With HSE06 hybrid DFT, we obtain for Cu2AlTlSe4 (space group I-4) (remark: doubtful: it includes the strain energy of another functional's geometry) an energy of formation of -0.6 eV/atom. Calculations on RbK2TlBr4 (space group P2/m) (+2.4% (001) biaxial strain) with DFT (PBEsol) yield a lowest optical phonon at the zone centre (negative if imaginary) of 29.38 cm⁻¹, a mean electronic relative permittivity of 3.060 and a long-wavelength refractive index (mean over directions) of 1.749. With DFT (PBEsol), we obtain for CsAg2I3 (space group Immm) an energy of formation of -0.8 eV/atom. With LDA (VWN), we obtain for hcp nickel ([1-100]–[11-20] shear strain: +1.5%) a net moment of 0.6 μB/atom. When unstrained Ni (fcc, Fm-3m) is measured, the saturation moment per atom is 0.61 μB (298 K). With r2SCAN meta-GGA, we obtain for VCo2Al (space group Fm-3m) a net moment of 0.5 μB/atom. In experiments on it, the saturation moment per atom is 0.46 μB (L2_1). Calculations on Sr3Li2Mg2P4 (space group P-3m1) with r2SCAN meta-GGA yield a computed band gap of 1.6 eV. With r2SCAN meta-GGA, we obtain for In2GaBSb4 (space group Pmm2) a volume of 29 Å³/atom. With DFT (PBEsol), we obtain for Sc2InN (space group R-3m) (remark: without LO-TO splitting) a top optical phonon of 470 cm-1. Calculations on Ca2Cu4Te3Se (space group Cm) (at 6 GPa) with HSE06 hybrid DFT yield a volume of 21 Å³/atom. With HSE06 hybrid DFT, we obtain for Ta2Nb3WC6 (space group P3m1) a density of states within about 0.4 eV of the Fermi level of 0.305 states/eV per atom. Calculations on NbZrCN (space group R3m) with HSE06 hybrid DFT yield an energy of formation of -1.2 eV/atom. With DFT (PBEsol), we obtain for Cs5H3F2 (space group C2/m) an elastic Debye temperature of 158.0 K.